r2SCAN gives an O atom (bonded to 1 In and 2 Ga; 3.71 Å from the defect) at interstitial H (charge -1; as H on metal; nearest metals In at 1.7 Å, In at 3.0 Å, Ga at 3.2 Å, In at 3.3 Å and Zn at 3.6 Å) in InGaZnO4 (amorphous, low density, 4.75 g/cm³) (remark: such values missed their lab check; a learned potential made the glass; usually not the lowest form at this charge) a C_Q(¹⁷O) of 4.12 MHz and a ηQ of 0.21.